formula	space group	system	theory	remark	result
tetragonal zirconia	-	Ni at the Zr position (Ni_Zr)	r2SCAN with HSE06 band edges	less sure for a partly filled d or f shell; a charge may not be stable; the host's gap may be too narrow; this method missed its lab check	transition level above valence band (+5/+4) 0.93 eV; transition level below conduction band (+5/+4) 4.78 eV
CO adsorbed on bare AlN(10-10)	-	coverage 1.08 per nm², intact	HSE06-D3//r2SCAN+rVV10	not checked against measurements	adsorption energy (negative if bound) -0.85 eV
bare Co(0001)	-	surface Co atom (bonded to H and 9 Co; level with the adsorbate-free surface's top heavy atom; one of 2 alike) beside reacted SiHCl3 (split into Cl2Si (on Co), H (on Co) and Cl (on Co)), coverage 1.19 per nm²	r2SCAN ΔSCF on r2SCAN+rVV10 geometries	its lab check passed, but had no case like this; its calibration, in a metal, may not carry over; other products may be lower; about the mean of a spin-split line	core-level Co 2p3/2 binding energy (from the Fermi level, calibrated to one measured line) 778.33 eV
monoclinic HfO2	P21/c	N on O's site next to N on O's site, charge +1, spin 1/2, on the O site with 3 Hf at a mean 2.08 Å and the O site with 3 Hf at a mean 2.08 Å, about C1 symmetry, nucleus: Hf with 6 O at 2.05 to 2.25 Å and 1 N at 2.19 Å, 2.19 Å from the atom with the most spin	r2SCAN on HSE06 geometries	-	net spin on the atom (in its Voronoi cell) 0.005 electrons